HSEsol run on NbGa3 [I4/mmm] finished: calculated electronic band gap = 0.00 eV
DFT (LDA) run on ScLuB₂O₆ [R3̄] finished: volume = 10.2 Å³/atom
LAK run on CdCu₂GeTe₂Se₂ [C2] finished: calculated direct band gap = 0.381 eV
DFT-r2SCAN run on Rh₃TaTi₂ [P4/mmm] finished: ρ0 × λ (∥ c) = 8.559 10⁻¹⁶ Ω m²
PBEsol0 run on AsInO3 [Pna21] finished: calculated electronic band gap = 4.17 eV
PET-OMat-S (machine-learned potential) run on MoV₂TiO₆ [R3] finished: arithmetic mean of the Voigt and Reuss shear moduli = 68.23 GPa, modulus of elasticity (Hill average) = 181.1 GPa, elastic constant C11 = 271.4 GPa, elastic constant C12 = 131.0 GPa, elastic constant C13 = 130.8 GPa, elastic constant C33 = 245.7 GPa
DFT-HSE06 run on SnMgTe₂ [R3̄m], at 1.5 gigapascals finished: volume = 28.4 Å³/atom
DFT-r2SCAN run on Lu2Si2O7 [C2/m] finished: bulk modulus B = 158 GPa